Simulation summary

crystal & symmetry & theory & remark & ΔE$_{mix}$ vs. Cm ScInN$_2$ and Cm ScAlN$_2$ [meV atom⁻¹] \\
\hline
Sc$_3$Al$_2$InN$_6$ & Cm & HSE06 & doubtful: it includes the strain energy of another functional's geometry & 64.68 \\